compound; system; theory; remark; result
Ge(110) slab with H atoms on the remaining surface sites; band of the bend of GeH bonded to three Ge (4 modes per cell) at the reacting site after the step PH3(g) → PH2* + H* (at two bonded surface atoms (bare Ge and bare Ge)), A_cell = 1.4 nm²; rev-vdW-DF2; "not checked against measurements; the product may have lower forms"; IR band intensity per simulation cell (electric field along the surface normal) 2.2 km/mol
the gas-phase ion-pair formation e⁻ + MoCpF2 → MoF2⁺ + Cp⁻ + e⁻; -; PBE0-D3(BJ)//ωB97X-D3(BJ); "not checked against measurements; a ground state's spin is unsure"; minimum energy thermochemically required for the reaction at 0 K 10.58 eV
gas-phase reaction TiEt(NMe2)3 → TiEt(NMe2)2 + NMe2; -; PBE0-D3(BJ); not checked against measurements; "enthalpy of bond dissociation at 298 K 327.2 kJ mol⁻¹; reaction entropy at 298 K and 1 bar 204 J/(mol K)"
clean Si(001)-(2×1) terraces separated by rebonded SB steps; reaction H2O(g) → OH* + H* (dissociative adsorption) at the two atoms of the upper terrace's last dimer (bare Si and bare Si), lateral cell area of 4.73 nm²; rev-vdW-DF2//r2SCAN+rVV10; "r2SCAN+rVV10 missed its lab check on barriers; the steps were kept buckled, though a level form with spins is lower in some methods"; "activation barrier from the adsorbed state 0.45 eV; ETS relative to separated reactants -0.36 eV; energy barrier of the reverse step 1.99 eV"